{"compound": "stannite CuZn2InS4", "method": "DFT-r2SCAN", "electric field gradient (EFG) V_zz at copper nuclei [×10²¹ V/m²]": -0.192, "η of the EFG at Cu": 0.00, "magnitude of e²qQ/h at the Cu site [MHz]": 1.02, "highest Cu NQR frequency [MHz]": 0.510, "electric field gradient (EFG) V_zz at zinc nuclei [×10²¹ V/m²]": 0.52, "η of the EFG at Zn": 0.00}
{"compound": "C13H13N4O7P", "space_group": "P-1", "method": "r2SCAN+rVV10", "electric field gradient (EFG) V_zz at phosphorus nuclei [×10²¹ V/m²]": -5.35, "η of the EFG at P": 0.20}
{"compound": "PdCrSnO6", "space_group": "P42nm", "method": "DFT-r2SCAN", "electric field gradient (EFG) V_zz at chromium nuclei [×10²¹ V/m²]": -9.16, "η of the EFG at Cr": 0.35, "magnitude of e²qQ/h at the Cr site [MHz]": 33.2, "highest Cr NQR frequency [MHz]": 16.9, "electric field gradient (EFG) V_zz at tin nuclei [×10²¹ V/m²]": 6.26, "η of the EFG at Sn": 0.51}
{"compound": "YPdZnSi2", "space_group": "I-4m2", "method": "DFT-r2SCAN", "electric field gradient (EFG) V_zz at yttrium nuclei [×10²¹ V/m²]": 1.49, "η of the EFG at Y": 0.00, "electric field gradient (EFG) V_zz at palladium nuclei [×10²¹ V/m²]": -4.28, "η of the EFG at Pd": 0.00, "magnitude of e²qQ/h at the Pd site [MHz]": 68.4, "highest Pd NQR frequency [MHz]": 20.5}
{"compound": "MgCd3Te4", "space_group": "I-42m", "method": "r2SCAN+rVV10", "electric field gradient (EFG) V_zz at magnesium nuclei [×10²¹ V/m²]": 0.00, "electric field gradient (EFG) V_zz at tellurium nuclei [×10²¹ V/m²]": -9.32, "η of the EFG at Te": 0.01}
{"compound": "elpasolite K2NaCrF6", "method": "r2SCAN+U", "electric field gradient (EFG) V_zz at potassium nuclei [×10²¹ V/m²]": 0.00, "electric field gradient (EFG) V_zz at sodium nuclei [×10²¹ V/m²]": 0.00, "electric field gradient (EFG) V_zz at chromium nuclei [×10²¹ V/m²]": 0.00, "electric field gradient (EFG) V_zz at fluorine nuclei [×10²¹ V/m²]": 7.27, "η of the EFG at F": 0.00}
{"compound": "KP3O8", "space_group": "P-3", "method": "DFT-r2SCAN", "electric field gradient (EFG) V_zz at potassium nuclei [×10²¹ V/m²]": 2.42, "η of the EFG at K": 0.00, "magnitude of e²qQ/h at the K site [MHz]": 3.53, "highest K NQR frequency [MHz]": 1.76}
{"compound": "C13H10ClNO", "space_group": "P-1", "method": "r2SCAN+rVV10", "electric field gradient (EFG) V_zz at oxygen nuclei [×10²¹ V/m²]": -15.2, "η of the EFG at O": 0.25, "magnitude of e²qQ/h at the O site [MHz]": 9.41, "highest O NQR frequency [MHz]": 2.79, "electric field gradient (EFG) V_zz at nitrogen nuclei [×10²¹ V/m²]": -7.34, "η of the EFG at N": 0.26}
{"compound": "Gd2YMg3Rh2Pd", "space_group": "Amm2", "method": "DFT-r2SCAN", "electric field gradient (EFG) V_zz at rhodium nuclei [×10²¹ V/m²]": 6.59, "η of the EFG at Rh": 0.25, "electric field gradient (EFG) V_zz at palladium nuclei [×10²¹ V/m²]": 2.51, "η of the EFG at Pd": 0.53, "magnitude of e²qQ/h at the Pd site [MHz]": 40.0, "highest Pd NQR frequency [MHz]": 11.4}
{"compound": "Ca2AuZn", "space_group": "Amm2", "method": "DFT-r2SCAN", "electric field gradient (EFG) V_zz at zinc nuclei [×10²¹ V/m²]": 3.91, "η of the EFG at Zn": 0.42, "magnitude of e²qQ/h at the Zn site [MHz]": 11.5, "highest Zn NQR frequency [MHz]": 3.35}
{"compound": "HfZr6Nb", "space_group": "Amm2", "method": "DFT-r2SCAN", "electric field gradient (EFG) V_zz at hafnium nuclei [×10²¹ V/m²]": -5.61, "η of the EFG at Hf": 0.20, "magnitude of e²qQ/h at the Hf site [MHz]": 457, "highest Hf NQR frequency [MHz]": 97.5, "electric field gradient (EFG) V_zz at niobium nuclei [×10²¹ V/m²]": 2.97, "η of the EFG at Nb": 0.52}
{"compound": "C12H12F8I2N2", "space_group": "P21/c", "method": "r2SCAN+rVV10", "electric field gradient (EFG) V_zz at nitrogen nuclei [×10²¹ V/m²]": -7.16, "η of the EFG at N": 0.04, "magnitude of e²qQ/h at the N site [MHz]": 3.54, "highest N NQR frequency [MHz]": 2.68, "electric field gradient (EFG) V_zz at iodine nuclei [×10²¹ V/m²]": 127, "η of the EFG at I": 0.03}
{"compound": "K10SrSi12", "space_group": "I-43m", "method": "DFT-r2SCAN", "electric field gradient (EFG) V_zz at strontium nuclei [×10²¹ V/m²]": 0.00, "electric field gradient (EFG) V_zz at silicon nuclei [×10²¹ V/m²]": -3.43, "η of the EFG at Si": 0.54}
{"compound": "Nb2W5", "space_group": "R-3m", "method": "DFT-r2SCAN", "electric field gradient (EFG) V_zz at niobium nuclei [×10²¹ V/m²]": 0.08, "η of the EFG at Nb": 0.00, "magnitude of e²qQ/h at the Nb site [MHz]": 0.648, "highest Nb NQR frequency [MHz]": 0.108}
{"compound": "La2NiCu3Ge4", "space_group": "P-4m2", "method": "DFT-r2SCAN", "electric field gradient (EFG) V_zz at lanthanum nuclei [×10²¹ V/m²]": 3.16, "η of the EFG at La": 0.44, "magnitude of e²qQ/h at the La site [MHz]": 15.8, "highest La NQR frequency [MHz]": 3.31, "electric field gradient (EFG) V_zz at nickel nuclei [×10²¹ V/m²]": -0.53, "η of the EFG at Ni": 0.00}
{"compound": "Ca2Cu2Zn", "space_group": "C2/c", "method": "DFT-r2SCAN", "electric field gradient (EFG) V_zz at calcium nuclei [×10²¹ V/m²]": 1.70, "η of the EFG at Ca": 0.84, "magnitude of e²qQ/h at the Ca site [MHz]": 1.68, "highest Ca NQR frequency [MHz]": 0.332, "electric field gradient (EFG) V_zz at copper nuclei [×10²¹ V/m²]": 4.96, "η of the EFG at Cu": 0.46}
{"compound": "Cu7PS6", "space_group": "P213", "method": "DFT-r2SCAN", "electric field gradient (EFG) V_zz at phosphorus nuclei [×10²¹ V/m²]": 0.34, "η of the EFG at P": 0.00}
{"compound": "Cs2Zr(IO3)6", "space_group": "R-3", "method": "DFT-r2SCAN", "electric field gradient (EFG) V_zz at cesium nuclei [×10²¹ V/m²]": 4.76, "η of the EFG at Cs": 0.00, "magnitude of e²qQ/h at the Cs site [MHz]": 0.395, "highest Cs NQR frequency [MHz]": 0.085, "electric field gradient (EFG) V_zz at zirconium nuclei [×10²¹ V/m²]": 0.34, "η of the EFG at Zr": 0.00}
{"compound": "KTl2TaSe4", "space_group": "I-42m", "method": "r2SCAN+rVV10", "electric field gradient (EFG) V_zz at tantalum nuclei [×10²¹ V/m²]": 8.06, "η of the EFG at Ta": 0.00, "magnitude of e²qQ/h at the Ta site [MHz]": 618, "highest Ta NQR frequency [MHz]": 132, "electric field gradient (EFG) V_zz at selenium nuclei [×10²¹ V/m²]": -5.41, "η of the EFG at Se": 0.81}
{"compound": "La2Ag6In", "space_group": "P-3m1", "method": "DFT-r2SCAN", "electric field gradient (EFG) V_zz at lanthanum nuclei [×10²¹ V/m²]": -1.96, "η of the EFG at La": 0.00, "magnitude of e²qQ/h at the La site [MHz]": 9.79, "highest La NQR frequency [MHz]": 2.10, "electric field gradient (EFG) V_zz at silver nuclei [×10²¹ V/m²]": 3.89, "η of the EFG at Ag": 0.51}
{"compound": "Ta2CrRu5B2", "space_group": "P4/mbm", "method": "DFT-r2SCAN", "electric field gradient (EFG) V_zz at tantalum nuclei [×10²¹ V/m²]": 11.0, "η of the EFG at Ta": 0.81, "magnitude of e²qQ/h at the Ta site [MHz]": 840, "highest Ta NQR frequency [MHz]": 167, "electric field gradient (EFG) V_zz at chromium nuclei [×10²¹ V/m²]": 1.69, "η of the EFG at Cr": 0.00}
{"compound": "Y4HfP5", "space_group": "I4/mmm", "method": "DFT-r2SCAN", "electric field gradient (EFG) V_zz at hafnium nuclei [×10²¹ V/m²]": -22.1, "η of the EFG at Hf": 0.00, "magnitude of e²qQ/h at the Hf site [MHz]": 1801, "highest Hf NQR frequency [MHz]": 386}
{"compound": "Na2Mn2TiS6", "space_group": "C2/m", "method": "DFT-r2SCAN", "electric field gradient (EFG) V_zz at sodium nuclei [×10²¹ V/m²]": -0.57, "η of the EFG at Na": 0.57, "magnitude of e²qQ/h at the Na site [MHz]": 1.44, "highest Na NQR frequency [MHz]": 0.758, "electric field gradient (EFG) V_zz at manganese nuclei [×10²¹ V/m²]": 0.63, "η of the EFG at Mn": 0.62}
{"compound": "Ba8Pd3Au", "space_group": "R-3m", "method": "r2SCAN+rVV10", "electric field gradient (EFG) V_zz at palladium nuclei [×10²¹ V/m²]": -1.86, "η of the EFG at Pd": 0.91, "magnitude of e²qQ/h at the Pd site [MHz]": 29.7, "highest Pd NQR frequency [MHz]": 7.97}